DFT results

Q: What does r2SCAN give for a two-dimensional structure of ordered In0.5Ga0.5O?
A: The DOS near E_F (about ±0.4 eV) is 0.106 states/eV per atom.

Task: estimate the PBEsol+D3 result for MgZnCd2O4 (Amm2) (remark: doubtful: it includes the strain energy of another functional's geometry).
Answer: formation energy from the elements -1.6 eV per atom

Task: estimate the PBEsol result for neutral nitrogen on the phosphorus site (N_P) (site 2 of 3) in Ga2NP (P3m1, #156) (36 atoms per supercell).
Answer: avg. 1NN radial relaxation around the defect (+ outward, − inward) -0.295 Å and maximum host-atom displacement 0.380 Å

Q: What does r2SCAN give for cadmium incorporated on the gallium sublattice (Cd_Ga) in Al2GaN4Sc (Pm, #6) (substitution level 1/4)?
A: The total spin magnetic moment of the cell is 1 Bohr magnetons and the maximum local spin moment is 0.149 Bohr magnetons.

Task: estimate the PBEsol result for strontium incorporated on the yttrium sublattice (Sr_Y) in AgCl6Cs2Y (Fm-3m, #225) (substitution level 1/4).
Answer: unit-cell parameter a 10.61 Å, ⟨d⟩ from the doped site to its 6 NNs 2.804 Å and change in average atomic volume 1.089 %

Task: estimate the PW91 result for AlGaIn2O6 (R3, #146) (remark: doubtful: it includes the strain energy of another functional's geometry).
Answer: ΔH_mix relative to In3AlO6 (R3) and Ga3AlO6 (R3) 8.864 meV/atom

Q: What does PBE give for the (110) surface of chalcopyrite copper gallium diselenide (slab thickness = 6.0 Å)?
A: The ionisation energy is 5.3 eV.

Task: estimate the HSE06@PBE result for WMoSe3Te (C2/m).
Answer: theoretical direct band gap 1.457 eV